Computed values

r2SCAN run on Ti2CrH6 (space group Fm-3m) finished: magnetic moment per atom = 0.2 μ_B/atom
an optimally tuned hybrid (PBE-based) run on CaAlF5 (space group P21/c) finished: computed direct–fundamental bandgap difference (optimally tuned hybrid functional) = 0.00 eV, tuned short-range Hartree–Fock exchange fraction = 48.9 %, spatial spread of the Wannier orbital on which the hybrid functional is tuned = 0.55 Å²
PBE run on Cs2Mn3Te4 (space group Ibam) finished: computed smallest direct gap = 1.31 eV
PBE run on BaRhSF (space group P4/nmm) finished: calculated density = 6.13 g cm⁻³, cohesive energy per atom = 4.87 eV/atom, DOS at EF = 0.75 per eV per atom